Simulation summary

Task: estimate the DFT-r2SCAN result for an In atom (bonded to 6 O; 2.71 Å from the defect) at interstitial H (charge -1; as H on metal; nearest metals Ga at 1.6 Å, Ga at 2.6 Å, In at 2.7 Å, Zn at 2.9 Å and Ga at 3.0 Å) in InGaZnO$_{4}$ in the amorphous phase (remark: not checked against measurements; a learned potential made the glass; usually not the lowest form at this charge; without the cell's charged background, about 0.2 eV higher per unit of positive charge; with the core hole its sign may differ).
Answer: In 1s BE shift (initial state only) vs. mean In BE of the defect-free film -0.24 eV and defect-induced initial-state shift in the In 1s binding energy of the same atom 0.06 eV

Task: estimate the PBEsol on HSE06 geometries result for Ti on Si's site next to a vacancy of C in 4H-SiC in P63mc (4H polytype, charge -1, spin 1/2, on the hexagonal site of C and the quasi-cubic site of Si, about Cs symmetry, nucleus: Si with 3 C at 1.90 to 1.91 Å and 1 Ti at 2.63 Å, 2.63 Å from the atom with the most spin) (remark: the isotropic part lacks core polarization).
Answer: isotropic hyperfine interaction with the ²⁹Si nucleus 22.2 MHz and ²⁹Si dipolar hyperfine coupling T (A∥ = a$_{iso}$ + 2T) 0.98 MHz

Q: What does DFT-r2SCAN give for an O atom (bonded to 2 In, 1 Ga and 1 Zn; 3.35 Å from the defect) at an O vacancy (charge 0; the missing O was bonded to 2 In and 2 Zn; nearest metals Zn at 1.7 Å, In at 1.7 Å, In at 2.3 Å, Zn at 3.0 Å and Ga at 3.5 Å) in In-Ga-Zn oxide (amorphous, 1:1:2 metal atomic ratio) (remark: not checked against measurements; a learned potential made the glass; the structure isn't a minimum in HSE06; with the core hole its sign may differ)?
A: The O 1s BE shift (initial state only) vs. mean O BE of the defect-free film is 0.66 eV and the defect-induced initial-state shift in the O 1s binding energy of the same atom is -0.18 eV.

Q: What does DFT-HSE06 give for a Sn-site vacancy in rutile SnO$_{2}$ in P4$_{2}$/mnm (charge -1, spin 1/2, about C1 symmetry, nucleus: Sn with 6 O at 1.92 to 2.25 Å, 3.0 Å from the atom with the most spin) (remark: the state is in doubt; the isotropic part lacks core polarization)?
A: The a$_{iso}$(¹¹⁹Sn) is 58.4 MHz and the anisotropic ¹¹⁹Sn hyperfine coupling constant b (A∥ = a + 2b) is 2.18 MHz.

Q: What does DFT-r2SCAN give for Ta at the (11-21)[1-100] symmetric tilt grain boundary in hcp Ru (substituting for Ru, 4.77 solute atoms per nm²)?
A: The shortest Ta-Ru contact is 2.54 Å, the net Bader charge of the Ta solute atom is 1.40 e and the Δδ$_{n}$ (normal expansion, relative to clean GB) is 0.09 Å.

Q: What does DFT-HSE06 give for an O vacancy holding two H in amorphous In-Ga oxide (In:Ga = 3:1) (mean over sites) (remark: a learned potential made the glass; not checked against measurements; in r2SCAN it would probably ionise first at some sites; a larger cell would probably lower r2SCAN's barrier at most sites)?
A: The lowest single-hop energy barrier to rearrangement of two cation-bound H into one cation-bound H and an OH group at net charge 0 is 1.17 eV.

Q: What does vdW-DF2 give for Hf(NEt2)4 adsorbed on TiN(111), with a full layer of O in the places of the next N, and H on one O in three (coverage 0.62 per nm², intact) (remark: not checked against measurements; an idealized termination; at best metastable, as a reacted form is lower in r2SCAN+rVV10)?
A: The E$_{slab}$+ads − E$_{slab}$ − E$_{ads}$,free is -1.10 eV.

Q: What does B2GP-PLYP-D3(BJ)//ωB97X-D3(BJ) give for the gas-phase dissociative electron attachment e⁻ + GaMe2(NC4H8) → GaMe(NC4H8)⁻ + CH3 (ligand: pyrrolidino) (remark: not checked against measurements)?
A: The thermochemical threshold at 0 K is 2.00 eV.